Computed values

Calculations on θ-CuAl<sub>2</sub> with Mn substituted on Al sites at the (101)[010] symmetric tilt grain boundary (substituting on the most compressed Al site, one solute atom per 0.92 nm²) with r²SCAN (remark: not checked against measurements; a lower structure of the clean boundary exists) yield a segregation energy relative to a substitutional site in bulk CuAl<sub>2</sub> (negative = favorable segregation) of 0.09 eV. With ωB97M-V//r2SCAN+rVV10, we obtain for (3-dimethylaminopropyl)dimethylindium adsorbed on α-cristobalite SiO2(101) with 4.9 single silanols per nm² (coverage 0.61 per nm², intact) (remark: the same calculation in r2SCAN+rVV10 missed its lab check) a binding energy to the surface (negative if bound) of -0.86 eV. With r²SCAN, we obtain for an O atom (bonded to 3 In and 1 Zn; 3.86 Å from the defect) at interstitial H (charge +1; as a hydroxyl; nearest metals Zn at 2.4 Å, Zn at 2.5 Å, Ga at 2.6 Å, In at 2.8 Å and Zn at 2.8 Å) in amorphous InGaZnO<sub>4</sub> quenched at 270 K/ps (remark: such values missed their lab check; a learned potential made the glass; includes a lasting rearrangement of the glass) a NQCC C_Q for ¹⁷O of 2.41 MHz and a quadrupolar asymmetry parameter η<sub>Q</sub> of 0.83. Calculations on W on Al's site in Al7BN8 [Cm] (an ordered alloy, on the 4b site with 4 N neighbours at a mean 1.90 Å) with DD-RSH-CAM (remark: the carriers may be the host's own; a charge may not be stable) yield a lowest thermodynamically stable charge state of -2 e. Calculations on an isolated Ru⁰–Bi⁰ atom pair (lowest electronic state found, head-on collision, by centre-of-mass energy) with scalar-relativistic LDA (remark: not checked against measurements; lacks spin-orbit coupling, which matters here) yield a minimum internuclear distance at a collision energy of 1 eV of 1.914 Å, a minimum internuclear distance at a collision energy of 3 eV of 1.855 Å, a minimum internuclear distance at a collision energy of 10 eV of 1.717 Å, a minimum internuclear distance at a collision energy of 30 eV of 1.522 Å and a minimum internuclear distance at a collision energy of 100 eV of 1.260 Å. With r2SCAN+rVV10, we obtain for the 6-cation-layer brookite TiO<sub>2</sub>(001) slab in vacuum (indexed on a 9.2 × 5.4 × 5.1 Å cell, with 5 HF taken up on each face per 50 Å² cell) (remark: not checked against measurements) an effective CN in cation plane 1, numbered from the surface inward and averaged over both faces of 5.5, an effective CN in cation plane 2, numbered from the surface inward and averaged over both faces of 5.7 and an effective CN in cation plane 3, numbered from the surface inward and averaged over both faces of 5.8. With r2SCAN+rVV10, we obtain for Co 2-mer on Si(111) with a complete CH<sub>3</sub> termination of one CH<sub>3</sub> on every top Si atom (lowest heaped or upright form) (remark: may include a change of the surface itself) a d<sub>min</sub>(Co-Co) in the cluster of 2.18 Å, a nearest-neighbour distance to surface H of 1.87 Å, a Q<sub>Bader</sub> of the cluster of 0.04 e, a sum of the Hirshfeld spin moments of the cluster atoms of 4.0 Bohr magnetons and a cluster adhesion energy referenced to the unrelaxed gas-phase cluster in its supported shape (positive means bound) of 0.73 eV. With PBEsol on r2SCAN+rVV10 geometries, we obtain for a slab model of the tetragonal HfO<sub>2</sub> (101) surface (P42/nmc, free-standing, 6 cation layers) (indexed on a 3.6 × 3.6 × 5.2 Å cell, bare, doped with 1 N for O and 1 F for O per 45 Å² cell, dopants in the outermost cation layer) (remark: the same calculation in r2SCAN+rVV10 missed its lab check; the doped film is only metastable; the doped film is only metastable with the dopants in the middle) a segregation energy relative to dopants at the film center (negative when segregation is favored) of -0.953 eV per N. Calculations on the gas-phase oxidative addition Ir(Me-amd)(CO)2 + H2 → IrH2(Me-amd)(CO)2 (Me-amd: N,N'-dimethylacetamidinate) with ωB97M-V//ωB97X-D3(BJ) (remark: this method missed its lab check on activation energies) yield an enthalpy barrier at 298 K with respect to the free reactants on the singlet potential energy surface of 71.8 kJ mol⁻¹. Calculations on a gain peak (mostly the N-H stretch of weakly hydrogen-bonded NH bonded to two Si) in the infrared difference spectrum (after less before, reacting groups only, field normal to the surface, 20 cm-1 line width) of the step N-H* + SiH3(NiPr2) → N-SiH3* + HNiPr2 on β-Si<sub>3</sub>N<sub>4</sub>(0001) with NH<sub>2</sub> and NH coverages of 6.0 and 6.0 nm⁻² (1.5 nm² cell) with r2SCAN+rVV10 (remark: not checked against measurements; the product may have lower forms) yield an increase in infrared intensity per cell (equivalent single line of the same height) of 10 km/mol. With ωB97M-V/C-PCM//B3LYP-D4, we obtain for the aqueous cleavage of the Si-N bond of Si(NH2)3-NH2 (a cluster model of silicon nitride) by H2F3⁻ (3 further explicit waters, etchant at 1 mol/L, associative path) (remark: this method missed its lab check) a free energy of the pre-reaction complex with respect to the isolated reactants at 25 °C of 7.1 kJ mol⁻¹, a first transition-state free energy referenced to the reactants at infinite separation (silicon–fluorine bond formation, 25 °C) of 31.8 kJ mol⁻¹, a free energy of the adduct intermediate relative to the isolated reactants at 25 °C of -30.7 kJ mol⁻¹, a ΔG(separated reactants → TS2) for Si–N bond cleavage with transfer of hydrogen at 25 °C of -9.7 kJ mol⁻¹ and a product-complex free energy at 25 °C, referenced to the free reactants of -67.2 kJ mol⁻¹. With r2SCAN+rVV10 on rescaled PBEsol geometries, we obtain for the solute Mn on the (100) surface of copper [Fm-3m] (unreconstructed, with the step along [011], on the vicinal (9 -1 1) surface with terraces 11.4 Å wide, one Mn per 7.6 Å of step, with Mn attached to the step as an adatom) a μ(Mn) of 4.3 Bohr magnetons.